Computed values

formula; system; theory; ⁶⁹Ga nuclear quadrupole coupling eQV_zz/h [MHz]; spin-up minus spin-down electron count in the atom's Voronoi cell [electrons]
gallium nitride GaN; W in an interstitial position, charge +2, spin 1, about Cs symmetry, nucleus: Ga with 3 N at 1.87 to 2.09 Å, 1 W at 2.38 Å and 5 Ga at 2.45 to 2.72 Å, part of the defect, 2.38 Å from the atom with the most spin; DD-PBE0 on HSE06 geometries; -66.1; 0.021